PtS4Se2Sn2 (#12), under biaxial strain of -1% in the (100) plane | r²SCAN50 | calculated minimum direct band gap 4.120 eV
magnesium aluminate spinel, +2% uniaxial strain parallel to [110] | MACE-MPA-0 (machine-learned potential) | E_strain 3.025 meV per atom | uniaxial tensile stress (negative in compression) 4.921 GPa
In5Ga2P5As2 (R3m), at 3 GPa | PBEsol (remark: without LO-TO splitting) | ω_max(Γ) 377 cm⁻¹
AuO2Y2 (#139) | MACE-MPA-0 (machine-learned potential) | second-order elastic constant C44 3.52 GPa | ν_VRH 0.381 | polycrystalline longitudinal elastic wave velocity v_l 3.757 km s⁻¹ | transverse elastic wave velocity in the polycrystal 1.646 km s⁻¹ | Debye temperature (elastic) 209.0 K
Al2Cu2Pd2TaTi (#115) | PBEsol | lowest ω_opt(Γ) (< 0 if imaginary) 41.10 cm⁻¹ | phonon-limited basal-plane resistivity at 300 K 36.75 μΩ·cm | e-ph resistivity at 300 K (I ∥ c) 38.32 μΩ·cm | electron-phonon coupling parameter 0.365 | mean free path of electrons at 300 K 5.326 nm
GeO8SiTi2 (#119), fixed Hf2SiGeO8 cell | HSE06 | average nearest-neighbor distance 1.779 Å | average nearest-neighbor distance at the 8-coordinate Ti site 2.174 Å
CuSiV2 (#123), fixed V2CuAl cell | LDA | density of states N(E) averaged over approximately E_F ± 0.2 eV 0.550 states/eV per atom
Ce2Co2Ge3Si3 (#5) | SOGGA11 | formation energy per atom -0.60 eV atom⁻¹
CuAu2AgIn (P3m1) | BEEF-vdW | atomic volume 20.1 Å³ per atom
Cu2GaRh (#123) | HSE06 | calculated band gap 0.00 eV
AgCuHgS4Sn (#82), +2.25% biaxial strain in (001), no Poisson relaxation | PBEsol | E_strain 9.729 meV per atom | avg. in-plane stress (+ = tension) 2.950 GPa
AgHf2NZr (#123) | r²SCAN+SOC | atomic volume 17.3 Å³ per atom
BiCaCdNa (#216) | PET-OMAD-S (machine-learned potential) | polycrystalline longitudinal elastic wave velocity v_l 3.019 km s⁻¹ | transverse elastic wave velocity in the polycrystal 1.701 km s⁻¹ | Debye temperature (elastic) 187.1 K
C3GeSi4 (#215) | r²SCAN | lowest ω_opt(Γ) (< 0 if imaginary) 216.4 cm⁻¹
tetragonal strontium hafnate (#140), under biaxial strain of -1.5% in the (110) plane | r²SCAN (remark: without LO-TO splitting) | ω_max(Γ) 864 cm⁻¹
HfI2Se2 (#12) | GAM | directional harmonic mean hole mass ⟨1/m_h*⟩⁻¹ 1.861 m₀
F6HfMn (#148) | LDA | highest spin moment of any atom 4.553 μB
I2Cl (P1) | HSE06+D3(BJ) | calculated band gap 2.43 eV
GeNi5 (#65), fixed Ni5Si cell | PBEsol | calculated band gap 0.00 eV
In3GaPSb3 (Pm) | r²SCAN+D4 (remark: doubtful: it includes the strain energy of another functional's geometry) | formation energy per atom -0.20 eV atom⁻¹
AsB5N3P (#44) | HSE06 | calculated band gap 1.20 eV
HfNScSn (#187) | r²SCAN | atomic volume 16.7 Å³ per atom
Cd5S2Se3 (#160), under biaxial strain of +1% in the (0001) plane | Stillinger-Weber (force field) | E_strain 2.004 meV per atom | avg. in-plane stress (+ = tension) 1.193 GPa
GaMgRhTi (#216) | TPSSh | calculated band gap 1.17 eV